Simulation summary

[HSE06] CuAl2-type iron digermanide (remark: doubtful; without LO-TO splitting): highest zone-center phonon frequency = 274 cm-1
[r2SCAN+D3(BJ)] ZrAuCl6 (P-1), (010)-plane biaxial strain: -3% (remark: without LO-TO splitting): highest zone-center phonon frequency = 353 cm-1
[r2SCAN] Zr3W2 (I4/mmm) (remark: without LO-TO splitting): highest zone-center phonon frequency = 215 cm-1
[B3LYP] indium phosphate (F-43m) (remark: without LO-TO splitting): highest zone-center phonon frequency = 1126 cm-1
[rVV10] CaClI (C2/m), at 1.5 gigapascals (remark: without LO-TO splitting): highest zone-center phonon frequency = 249 cm-1
[PET-OMat-S (machine-learned potential)] HfPt2 (I4/mmm) (remark: without LO-TO splitting): highest zone-center phonon frequency = 147 cm-1
[PBEsol] ordered CdSe0.125Te0.875 (P-42m) (remark: without LO-TO splitting): highest zone-center phonon frequency = 172 cm-1
[PBEsol] Cs2TiBr4Cl2 (I4/mmm), constrained to the Rb2TiBr4Cl2 lattice (remark: without LO-TO splitting): highest zone-center phonon frequency = 341 cm-1
[PBEsol] K2Tl3InBr6 (C2), +0.5% biaxial strain in the (001) plane (remark: without LO-TO splitting): highest zone-center phonon frequency = 122 cm-1
[PET-MAD-S 1.6 (machine-learned potential)] HfTiAl2 (P4/mmm), +3% shear strain between [001] and [110] (remark: without LO-TO splitting): highest zone-center phonon frequency = 329 cm-1
[r2SCAN] ordered Ti2Mo0.5W0.5Al3 (C2/m), uniaxial ε_[010] = +1.6%, ε⊥ = 0 (remark: without LO-TO splitting): highest zone-center phonon frequency = 359 cm-1
[r2SCAN] LaBi2O4Br (P4/mmm), +0.8% uniaxial strain along [100] (remark: without LO-TO splitting): highest zone-center phonon frequency = 509 cm-1